Computed values

LDA run on orthorhombic GeSi6C [Pmm2, #25], neutral Si vacancy (site 4 of 6), 32-site supercell finished: DOS within ~0.4 eV of E_F = 0.131 states/eV per atom
r²SCAN run on rhombohedral In3Se4 [R-3m, #166] finished: DOS within ~0.4 eV of E_F = 0.193 states/eV per atom
LAK run on tetragonal Ge2C [I-4m2, #119], N dopant on a C site, with 25% nitrogen finished: DOS within ~0.4 eV of E_F = 0.139 states/eV per atom
vdW-DF run on hexagonal Ti5Sn3 [P63/mcm, #193], As dopant on a Sn site, with 16.7% arsenic finished: DOS within ~0.4 eV of E_F = 0.917 states/eV per atom
HSE06 run on Ti4InBiN2 [P-6m2] finished: DOS within ~0.4 eV of E_F = 0.453 states/eV per atom
AM05 run on NiAs-type AlP [P63/mmc], Na substituting for Al, 1 in 24 (remark: doubtful) finished: DOS within ~0.4 eV of E_F = 0.272 states/eV per atom
r²SCAN run on monoclinic Y6Si2PTe3 [C2/m, #12] finished: DOS within ~0.4 eV of E_F = 0.231 states/eV per atom
r2SCAN+D3(BJ)-ATM run on hexagonal HfZr5N6 [P-6m2, #187], neutral Zr vacancy (site 3 of 3), 48-site supercell finished: DOS within ~0.4 eV of E_F = 0.249 states/eV per atom
AM05 run on tetragonal TiNi2Cu [P4/mmm, #123], neutral Ti-on-Ni antisite, 32-site supercell finished: DOS within ~0.4 eV of E_F = 0.658 states/eV per atom, spin polarisation of the electronic states near the Fermi level = 3.86 %, total spin moment m_s of the cell = 1.766 μ_B, largest local spin magnetic moment μ_spin = 0.618 μ_B
HSEsol run on triclinic Hf6Ir5Rh [P-1, #2], neutral Ir vacancy (next to 8 Hf, 4 Ir and 2 Rh), 24-site supercell finished: DOS within ~0.4 eV of E_F = 0.394 states/eV per atom
PBEsol run on orthorhombic Co7Ge [Pmm2, #25] finished: DOS within ~0.4 eV of E_F = 1.125 states/eV per atom, spin polarisation of the electronic states near the Fermi level = -51.69 %, largest local spin magnetic moment μ_spin = 1.632 μ_B
r²SCAN run on tetragonal CaSc4Ga5 [P4/mmm, #123] finished: DOS within ~0.4 eV of E_F = 0.512 states/eV per atom
WC run on cubic RhGaSb [F-43m, #216], neutral Rh-on-Sb antisite, 24-site supercell finished: DOS within ~0.4 eV of E_F = 0.479 states/eV per atom
r²SCAN run on rhombohedral Nb7Mn6 [R-3m, #166] finished: DOS within ~0.4 eV of E_F = 0.822 states/eV per atom, spin polarisation of the electronic states near the Fermi level = 3.99 %, largest local spin magnetic moment μ_spin = 2.514 μ_B
r²SCAN run on cubic ZrN finished: DOS within ~0.4 eV of E_F = 0.314 states/eV per atom
r²SCAN run on AlB2-type ZrB2, Au dopant on a Zr site, 1 out of 8 finished: DOS within ~0.4 eV of E_F = 0.157 states/eV per atom